SnSi4C5 in R3m, +4.5% biaxial strain in the (0001) plane | GFN1-xTB (tight binding) | E_strained − E_unstrained: 65.57 meV atom⁻¹ | direction-averaged in-plane stress σip (positive for tension): 18.40 GPa